Computed values

Q: What does HSE06 give for the O vacancy adjacent to Al substituting for La in hexagonal lanthanum(III) oxide (charge -2, spin 1, on the O site with 4 La at a mean 2.39 Å, about C1 symmetry, nucleus: La with 6 O at 2.38 to 2.84 Å, with the most spin) (remark: hardly checked against measurements for such a metal; the ground state is unsure; probably depends on the cell's size; the orbital term is left out, and may be large; the isotropic part lacks core polarization)?
A: The smallest-magnitude principal value of the ¹³⁹La hyperfine tensor is 30.0 MHz, the middle eigenvalue of the ¹³⁹La hyperfine interaction tensor (ordered by absolute value) is 31.0 MHz and the eigenvalue of the ¹³⁹La hyperfine interaction tensor with the largest absolute value is 51.6 MHz.

Q: What does r2SCAN give for a Zn atom (bonded to 4 O; 3.65 Å from the defect) at an O vacancy (charge +2; the missing O was bonded to 3 Ga; nearest metals Ga at 1.9 Å, Ga at 2.1 Å, Ga at 2.4 Å, Ga at 3.3 Å and Ga at 3.3 Å) in amorphous multicomponent oxide with In, Ga and Zn cations in a mole ratio of 1:3:2 (remark: not checked against measurements; a learned potential made the glass; includes a lasting rearrangement of the glass; without the cell's charged background, about 0.2 eV higher per unit of positive charge; with the core hole its sign may differ)?
A: The Zn 1s BE shift (initial state only) vs. mean Zn BE of the defect-free film is -0.37 eV and the initial-state contribution to the Zn 1s binding energy shift, referenced to the same atom with no defect present is 0.05 eV.

Q: What does r²SCAN ΔSCF on r²SCAN+rVV10 geometries give for a surface Ta atom (bonded to 5 N, and to Cl of the adsorbate; 0.6 Å below the adsorbate-free surface's top heavy atom; one of 5 alike) beside intact adsorbed Si2Cl6 on bare cubic TaN(100), distorted (coverage 0.65 per nm²) (remark: its lab check passed, but had no case like this; the thin slab distorts; the surface is metastable, as it has a lower form; partly dissociated, with a bond stretched by over 18%; the slab is probably too thin, so it may be 0.4 eV off)?
A: The XPS chemical shift of Ta 4f7/2 from the substrate component is -0.03 eV, the initial-state contribution to the substrate-referenced tantalum 4f7/2 binding-energy shift is -0.11 eV and the final-state contribution to the Ta 4f7/2 core-level shift relative to the substrate peak is 0.08 eV.

Q: What does rev-vdW-DF2 give for the band of the Ga-O stretch of OH bonded to Ga and W (mixed with the antisymmetric W-F stretch of F bonded to W; Ga-F stretch of F bonded to Ga and W; one mode per cell) at the reacting site before the step O-WF5* + H2O → O-WF4(OH)* + HF (earlier: WF6 binds at O-H and loses F as HF) on amorphous InGaZnO4 with 6.9 OH per nm² (1.2 nm² cell) (remark: not checked against measurements; one small patch, and a learned potential made the glass)?
A: The surface-normal component of the infrared intensity per cell is 5.1 km/mol.

Q: What does rev-vdW-DF2 give for CH₃CH₂I(ad) → C₂H₅(ad) + I(ad) on Cp/Ir(111) (Cp precoverage 1.9 × 10¹⁴ cm⁻²) (1.61 nm² cell) (remark: this method missed its lab check on clean surfaces' barriers; the layer has a lower arrangement that the search missed; the clean surface's cell may differ in width; further bonds break past the saddle)?
A: The transition-state destabilisation relative to the clean surface, both energies referenced to the gas (positive = less stable) is 0.32 eV.

Q: What does r2SCAN give for cubic BeSe (beryllium selenide) (F4̄3m, #216) (in shear on (111) along [11-2], other stresses relaxed)?
A: The length of the most stretched Be–Se bond at 38.5% shear strain is 2.366 Å, the length of the most stretched Be–Se bond at 42% shear strain is 2.397 Å, the length of the most stretched Be–Se bond at 43.8% shear strain is 2.433 Å and the length of the most stretched Be–Se bond at 44.6% shear strain is 2.465 Å.

Q: What does HSE06-D3(BJ)//r²SCAN+rVV10 give for the reaction O-VO(OiPr)2* + O → O-VO(OiPr)(OCMe2)* + OH (hydrogen abstraction by a radical; following O-H* + VO(OiPr)3 → O-VO(OiPr)2* + iPrOH; the grafted V is bonded to one O of the surface) on silanol-terminated SiO₂(101) in the α-cristobalite structure, α_OH = 4.9 OH/nm² (single silanols only) (1.63 nm² cell) (remark: not checked against measurements)?
A: The reaction energy ΔE, separated reactants → separated products is -1.65 eV.

Q: What does HISS give for Cl at an interstitial site adjacent to an As substitutional in diamond cubic elemental silicon (net spin 1 μB at charge +1 and 0 μB at charge 0, in a metastable form at charge +1) (remark: it has rearranged away from the named sites; one charge is never the lowest (negative U); such values missed their lab check)?
A: The ΔE_rel at q = +1, initial geometry q = 0 is 0.31 eV, the electron–phonon coupling strength (Huang–Rhys factor) in charge state +1, from the geometry of charge state 0 is 18, the effective phonon frequency ħΩ for charge state +1 in the +1/0 configuration coordinate diagram is 17 meV, the ΔE_rel at q = 0, initial geometry q = +1 is 0.36 eV, the electron–phonon coupling strength (Huang–Rhys factor) in charge state 0, from the geometry of charge state +1 is 19 and the effective phonon frequency ħΩ for charge state 0 in the +1/0 configuration coordinate diagram is 19 meV.

Task: estimate the HSE06 (relaxed in HSE06) + transition-state theory with r²SCAN prefactors result for interstitial H in amorphous In2O3 (in cells of 150 atoms) (150-atom sample no. 2) (remark: a learned potential made the glass; the activation energy is too high, to judge by measurements on In-Ga-Zn oxides).
Answer: activation energy of the defect's diffusivity at charge +1, 100 to 400 °C 1.41 eV and log₁₀(D₀ / cm² s⁻¹) for charge state +1, 100–400 °C -1.5

Task: estimate the HSE06 result for the Pt_Si point defect near the Si₄O₅N₂/Si(001) interface (3.4 Å into the Si from interface 1) (remark: one site in one model).
Answer: ε(+1/0) − E_VBM, Si 0.03 eV and ε(0/-1) − E_VBM, Si 0.83 eV

Q: What does G0W0@ωB97X-D3(BJ)//ωB97X-D3(BJ) give for gaseous Ti(C5Me5)(OMe)2 (name: dimethoxo(pentamethylcyclopentadienyl)titanium) (remark: not checked against measurements)?
A: The IE of occupied level 13, numbered from the top with degenerate levels merged is 14.6 eV, the IE of occupied level 14, numbered from the top with degenerate levels merged is 14.6 eV, the IE of occupied level 15, numbered from the top with degenerate levels merged is 14.7 eV, the IE of occupied level 16, numbered from the top with degenerate levels merged is 14.9 eV, the IE of occupied level 17, numbered from the top with degenerate levels merged is 15.4 eV and the IE of occupied level 18, numbered from the top with degenerate levels merged is 16.9 eV.

Task: estimate the BEEF-vdW on rescaled rev-vdW-DF2 geometries result for ferromagnetic Ni(100) with one Ni atom at a depth of 1.7 Å replaced by In (remark: the same calculation in rev-vdW-DF2 missed its lab check on pure metals).
Answer: energy to replace one nickel atom with indium, referred to gaseous InH₃ less 3/2 H₂ and to ferromagnetic solid nickel -1.66 eV and ΔE_seg (this site minus the equivalent site at 5.2 Å depth) 0.07 eV

Q: What does HSE06-D3(BJ)//r²SCAN+rVV10 give for the etch step H(g) → H (on the site's neighbour Si), with the surface's Si-Si parted (the first reaction of H• near the Ge-Si back bond of (*Ge)(*Si)(*SiF)GeF) on Si₀.₅Ge₀.₅(100)-2×1 with one F saturating the dangling bond of each dimer atom (near the site: one Si that starts bonded to Si at 2.34, Si at 2.37, Si at 2.37 and Ge at 2.40 Å, 1.22 nm² cell) (remark: its k-points omit Γ, so the gap may be too wide; one random arrangement of the alloy)?
A: The calculated E_g of the thin slab before reaction, surface states included is 1.82 eV, the slab HOMO energy vs. vacuum before the reaction step is -7.38 eV, the position of the slab's lowest empty level prior to reaction, with the vacuum level set to zero is -5.55 eV and the calculated thin-slab energy gap with the products still on the surface, taking surface states into account is 1.07 eV.

Task: estimate the r2SCAN result for a freestanding 0.22 nm thick membrane with (110) surface orientation, made of tetragonal Ru₂Al₃ (I4/mmm, #139) (1 atomic layer, 300 K, current along [1-1-1]) (remark: not checked against measurements; magnetic here, unlike the bulk, perhaps spuriously).
Answer: width-normalized ballistic conductance 2.51 G₀/nm, G_ballistic/A 0.895 ×10¹⁵ S/m², (G_bal/A)/(G_bal/A)_bulk 2.74, fraction of bulk conductivity at the same constant scattering time 2.84 and fraction of the ballistic conductance carried by the more conductive spin channel 50 %

Q: What does r2SCAN give for MgZnO2 (Pmc21) with In on 3.12% of the Zn sites (6.6×10²⁰ cm⁻³) (ordered alloy, periodic array of neutral dopants, at the undoped r2SCAN lattice, no spin-orbit coupling) (remark: not checked against measurements)?
A: The doping-induced valence band edge shift (aligned at the host cores) is -0.017 eV, the spectral weight retained by the valence band edge is 96 %, the In contribution to the valence band maximum is 0.0 %, the host-core-aligned shift of the conduction band minimum (CBM) with doping is -0.142 eV, the Bloch character retained by the conduction band edge is 96 % and the In share of the CB edge is 8.2 %.

Task: estimate the r2SCAN result for near-interface H interstitial in HfO₂/Si(001) (0.7 Å into the amorphous HfO2 from interface 1, the upper (001) face of Si against HfO2, bonded to 1 O at charge +1, bonded to 1 Hf + 1 Si at charge -1, Fermi level at the VBM of Si, against H2 molecules) (remark: one site in one model; not checked against measurements).
Answer: formation energy for a defect charge of -1 1.42 eV

Q: What does ωB97M-V//r²SCAN+rVV10 give for the reaction Sn* + 4 F* + 2 Htfac(g) → Sn vacancy + SnF2(tfac)2(g) + 2 HF(g) (tfac = trifluoroacetylacetonate) at a top Sn atom (originally bonded to 5 O and 1 F) on fluorinated rutile SnO2(110), with 9.3 F per nm² (1.29 nm² cell) (remark: r2SCAN+rVV10 missed its lab check on which materials etch; sensitive to the slab's thickness)?
A: The energy change of the overall reaction per etched atom is 5.02 eV.

Q: What does r²SCAN+rVV10 give for the reaction Ti(dmae)2* + Hdmae(g) → Ti(dmae)3* + H* (on O) (dmae = 2-dimethylaminoethoxide) at a top Ti atom (originally bonded to 5 O) on anatase TiO₂(101) without adsorbates (1.55 nm² cell) (remark: not checked against measurements; a state may be metastable; crowded by its periodic images)?
A: The ligand uptake energy (negative = exothermic) is -0.52 eV.

Task: estimate the r²SCAN on r²SCAN+rVV10 geometries result for an O atom (in C5O5W; bonded to C, and to Hf of the surface; one of 2 alike) of the adsorbed product of the step W(CO)6 → W(CO)5* + CO on hydroxylated monoclinic HfO₂ (1̄11) facet with 2.3 terminal OH and 2.3 μ-OH groups per nm² (coverage 0.76 per nm²) (remark: the product may have lower forms).
Answer: ground-state Bader charge of O -1.22 e, QTAIM charge of O in the presence of the core hole, including the hole's charge -0.75 e and adsorbate Bader electron gain in the core-hole state (overstates charge transfer) 0.15

Task: estimate the r²SCAN on HSE06 geometries result for Si substituting for Al adjacent to Hf substituting for Al in θ-aluminium oxide (charge +1, spin 1/2, on the Al site with 4 O at a mean 1.77 Å and the Al site with 6 O at a mean 1.93 Å, about Cs symmetry, nucleus: Al with 4 O at 1.76 to 1.79 Å, 2.99 Å from the atom with the most spin, mean of 2 alike) (remark: this charge is never the stable one).
Answer: e²qQ/h of ²⁷Al -4.56 MHz and atomic spin population (Voronoi partitioning) 0.087 electrons

Q: What does PBE0-D3(BJ) on r²SCAN+rVV10 geometries give for the reaction B-O + CH3OH → B-OCH3 + H-O of one molecule with one B-O bond in borophosphosilicate glass with three B and two P to 14 Si (modelled as Si28B6P4O75) (at one 1.36 Å bond picked as typical, with the attacked B bonded to 3 O, and the leaving O to 1 B and 1 Si at an angle of 124° to the bond) (remark: the glass is a bond-switching model)?
A: The calculated zone-centre energy gap of the cell prior to the molecule's arrival is 7.73 eV, the calculated E_g(Γ) of the cell in the reactant complex is 7.19 eV, the calculated transition-state band gap at Γ is 7.74 eV and the calculated supercell band gap at Γ in the product state is 7.74 eV.

Task: estimate the HSE06 result for Os on Ga's site in wurtzite GaN (P63mc) (charge 0, spin 1/2, about Cs symmetry, nucleus: Ga with 4 N at 1.92 to 1.95 Å, 3.36 Å from the atom with the most spin, mean of 2 alike).
Answer: C_Q(⁶⁹Ga) -4.08 MHz, η_Q 0.49, atomic spin population (Voronoi partitioning) 0.017 electrons, l = 0 projected spin population in the atom's PAW sphere 0.006 electrons, N_p↑ − N_p↓ in the atom's PAW sphere 0.006 electrons and d-orbital spin population in the atom's PAW sphere 0.004 electrons

Task: estimate the r²SCAN-D4//ωB97X-D3(BJ) result for the gas-phase dissociative electron attachment e⁻ + TeMe(NEt2) → TeMe⁻ + NEt2 (remark: not checked against measurements).
Answer: thermochemical threshold E_th(0 K) -0.18 eV

Q: What does HSE06 on r²SCAN geometries give for an O atom (bonded to 1 In and 2 Ga; 2.27 Å from the defect) at interstitial H (charge +1; as a hydroxyl; nearest metals Ga at 2.4 Å, Zn at 2.5 Å, Ga at 2.8 Å, Zn at 2.9 Å and Ga at 3.1 Å) in amorphous multicomponent oxide with In, Ga and Zn cations in a mole ratio of 3:2:1 (remark: such values missed their lab check; a learned potential made the glass)?
A: The ¹⁷O quadrupolar coupling constant C_Q is 4.65 MHz.